Calculated properties

DFT (PBEsol) run on Zr3TaN4 (space group Pm-3m), (110) surface finished: WF = 2.52 eV
r2SCAN meta-GGA run on (0 1 0) intermetallic Sc2Co3Al9 surface (space group C2/c, no. 15), nonmagnetic calculation finished: WF = 3.48 eV
r2SCAN meta-GGA run on MgPd8Sb2 (space group Immm), (100) surface finished: WF = 4.59 eV
r2SCAN meta-GGA run on samarium cobalt ruthenium boride SmCo2RuB2 (space group Cmmm, no. 65), (2 2 1) surface finished: WF = 3.57 eV
r2SCAN meta-GGA run on hafnium titanium nitride HfTi2N3 (space group Cmcm, no. 63), (0 0 1) surface finished: WF = 2.47 eV
DFT (PBEsol) run on (1 1 0) intermetallic Ca2Cu2Zn surface (space group Immm, no. 71) finished: WF = 2.74 eV
r2SCAN meta-GGA run on (1 1 1) intermetallic TiGa3 surface (space group Pm-3m, no. 221) finished: WF = 4.29 eV
r2SCAN+rVV10 run on actinium silicide AcSi2 (space group I41/amd, no. 141), (1 1 0) surface finished: WF = 3.39 eV
r2SCAN meta-GGA run on tantalum manganese antimonide TaMnSb (space group F-43m, no. 216), (1 0 0) surface finished: WF = 3.35 eV
r2SCAN meta-GGA run on (1 1 1) intermetallic AgAl2 surface (space group Fm-3m, no. 225) finished: WF = 4.35 eV
r2SCAN+U run on potassium chromium oxide KCr2O4 (space group P21/m, no. 11), (0 0 1) surface finished: WF = 1.36 eV
r2SCAN meta-GGA run on potassium copper silicide KCu2Si2 (space group I4/mmm, no. 139), (1 0 3) surface finished: WF = 2.78 eV
r2SCAN meta-GGA run on titanium oxide Ti5O4 (space group I4/m, no. 87), (1 0 0) surface finished: WF = 2.92 eV
r2SCAN meta-GGA run on (0 0 1) Li2As7Te12 surface (space group C2/m, no. 12) finished: WF = 5.08 eV
r2SCAN meta-GGA run on (0 0 1) intermetallic V2Ru surface (space group I4/mmm, no. 139) finished: WF = 3.32 eV
r2SCAN meta-GGA run on actinium copper silicide Ac3Cu4Si4 (space group Immm, no. 71), (0 1 5) surface finished: WF = 3.54 eV
r2SCAN meta-GGA run on Hf4Ge2N3 (space group P-3m1), (10-10) surface finished: WF = 3.62 eV
r2SCAN meta-GGA run on lanthanum iron phosphide LaFe4P2 (space group P42/mnm, no. 136), (2 1 1) surface finished: WF = 3.62 eV
r2SCAN meta-GGA run on europium zirconium nitride Eu4ZrN4 (space group C2/m, no. 12), (2 0 -3) surface finished: WF = 2.30 eV
r2SCAN meta-GGA run on (2 1 1) intermetallic Pt3Sn surface (space group I4/mmm, no. 139) finished: WF = 4.80 eV
r2SCAN meta-GGA run on titanium germanide Ti3Ge (space group Cmcm, no. 63), (1 1 2) surface finished: WF = 4.23 eV
r2SCAN+rVV10 run on titanium sulfide Ti2S3 (space group P63/mmc, no. 194), (0001) surface finished: WF = 5.59 eV
r2SCAN meta-GGA run on (0 2 1) intermetallic VRu3Ir2 surface (space group Cmcm, no. 63) finished: WF = 4.94 eV
r2SCAN meta-GGA run on BaHf2S4 (space group P21/m), (001) surface finished: WF = 1.76 eV